DFT (r2SCAN) predicts that Al1 O6 Sc3 in R3 (at p = 9 GPa) (remark: doubtful) has a hole mass (harmonic mean over directions) of 1.329 m_e.
hybrid DFT (HSE06) gives r-boron nitride in R3m (applied [1-100]–[11-20] shear of +4.5%) (remark: doubtful) a hole mass (harmonic mean over directions) of 0.882 m_e.
vdW-DF-cx gives La2ZnPtO6 in P21/c a hole mass (harmonic mean over directions) of 1.798 m_e.
DFT-PBEsol gives F12 Mn1 Sn1 Tl4 in R-3m (-0.5% isotropic strain within the (0001) plane) a hole mass (harmonic mean over directions) of 2.436 m_e, a largest spin moment on one atom of 2.678 μB, an energy relative to the unstrained cell of 0.232 meV/atom and a mean in-plane stress, positive in tension of -0.145 GPa.
DFT-PBEsol predicts that bismuth tungstate in C2/m (-1% isotropic strain within the (100) plane) has a hole mass (harmonic mean over directions) of 1.937 m_e, an energy relative to the unstrained cell of 2.499 meV/atom and a mean in-plane stress, positive in tension of -2.708 GPa.
DFT (LDA) predicts that Br1 Cl1 I1 Y1 in P-1 (remark: doubtful) has a hole mass (harmonic mean over directions) of 3.683 m_e.
DFT-PBEsol predicts that K2 Li1 P1 in Cmcm has a hole mass (harmonic mean over directions) of 2.468 m_e, a shear modulus (Hill average) of 10.28 GPa, a Young's modulus (Hill average) of 26.21 GPa, a Poisson's ratio (Hill average) of 0.274 and a longitudinal speed of sound in a polycrystal of 4.372 km/s.
vdW-DF-C09 predicts that Br7 Cu1 Rb2 in I4/mmm (remark: doubtful: the gap is so narrow that the bands may be inverted) has a hole mass (harmonic mean over directions) of 3.954 m_e.
DFT-PBEsol gives lithium hexafluorotitanate in P4_2/mnm (+1.6% isotropic strain within the (100) plane) a hole mass (harmonic mean over directions) of 3.792 m_e, an energy relative to the unstrained cell of 0.865 meV/atom and a mean in-plane stress, positive in tension of 1.400 GPa.
DFT (r2SCAN) gives C18H10Cl2O2S2 in P-1 (+1.5% uniaxial strain along [100]) a hole mass (harmonic mean over directions) of 5.072 m_e.
DFT (r2SCAN) gives Al4 As2 Ga1 In1 P4 in Cm (uniaxially strained by +4.5% along [001]) a hole mass (harmonic mean over directions) of 0.264 m_e, an energy relative to the unstrained cell of 16.61 meV/atom and a uniaxial stress, positive in tension of 5.423 GPa.
DFT (r2SCAN) predicts that lanthanum disilicate in Fd-3m (remark: doubtful) has a hole mass (harmonic mean over directions) of 0.824 m_e.
DFT-PBEsol gives CdInGaGeN4 in I-4 (-2% uniaxial strain along [100]) a hole mass (harmonic mean over directions) of 0.226 m_e, an energy relative to the unstrained cell of 2.110 meV/atom and a uniaxial stress, positive in tension of -2.434 GPa.
LDA+U predicts that Zn2SO4 in P2/c has a hole mass (harmonic mean over directions) of 0.629 m_e.
BEEF-vdW predicts that Hg3 Te7 Zn4 in Cm (remark: doubtful: the gap is so narrow that the bands may be inverted) has a hole mass (harmonic mean over directions) of 0.065 m_e.
TASK predicts that Ge1 Li1 Rh1 Ti1 in F-43m has a hole mass (harmonic mean over directions) of 0.783 m_e.
DFT-PBEsol gives C7 Hf1 Si6 in Imm2 a hole mass (harmonic mean over directions) of 0.700 m_e.
r2SCAN+D3(BJ) gives C20H17N3O3 in P1 (at p = 2 GPa) (remark: doubtful) a hole mass (harmonic mean over directions) of 4.809 m_e.
DFT (r2SCAN) gives lithium disulfide in P6_3/mmc a hole mass (harmonic mean over directions) of 0.922 m_e.
r2SCAN+D3(BJ) predicts that niobium pentoxide in P-1 (at p = 4 GPa) has a hole mass (harmonic mean over directions) of 1.910 m_e.
DFT-PBEsol predicts that Li4 O5 Te1 in I4/m (remark: doubtful) has a hole mass (harmonic mean over directions) of 3.432 m_e.
DFT (r2SCAN) predicts that MgAg2ZrSe4 in I-4 has a hole mass (harmonic mean over directions) of 1.150 m_e, a shear modulus (Hill average) of 9.77 GPa, a Young's modulus (Hill average) of 27.48 GPa, an elastic constant C11 of 58.06 GPa and an elastic constant C12 of 43.52 GPa.
r2SCAN+rVV10 predicts that YGaI2Cl2 in P-1 has a hole mass (harmonic mean over directions) of 0.777 m_e.
r2SCAN+D3(BJ) predicts that copper(I) vanadate in P-3m1 (cell parameters taken from Cu3PO4) (remark: doubtful) has a hole mass (harmonic mean over directions) of 2.042 m_e.
DFT-PBEsol gives Mg1 S6 Se1 Zn6 in R3m (at p = 1.5 GPa) a hole mass (harmonic mean over directions) of 0.418 m_e.
DFT-PBEsol gives Al1 Bi2 Cl1 S4 in C2/m (at p = 1.5 GPa) (remark: doubtful: it relaxed to a cell whose proportions differ from the given one's by over 8%) a hole mass (harmonic mean over directions) of 0.675 m_e.
r2SCAN+D3(BJ) gives C50H56F4N4O2 in P-1 a hole mass (harmonic mean over directions) of 2.372 m_e.
rVV10 predicts that C9H5F3MoO3 in P1 (at p = 2 GPa) (remark: doubtful) has a hole mass (harmonic mean over directions) of 7.852 m_e.
vdW-DF-C09 predicts that I6 K2 Rb1 Tl3 in C2/m has a hole mass (harmonic mean over directions) of 1.165 m_e.
DFT (LDA) predicts that Cs2 Ir1 K1 O6 in Fm-3m (remark: doubtful) has a hole mass (harmonic mean over directions) of 4.870 m_e.
DFT (r2SCAN) gives Ba1 O8 Zn7 in P3m1 (remark: doubtful) a hole mass (harmonic mean over directions) of 3.949 m_e.
r2SCAN+rVV10 gives S1 Se2 in P1 (-3.6% isotropic strain within the (001) plane) a hole mass (harmonic mean over directions) of 0.737 m_e, an energy relative to the unstrained cell of 6.481 meV/atom and a mean in-plane stress, positive in tension of -1.001 GPa.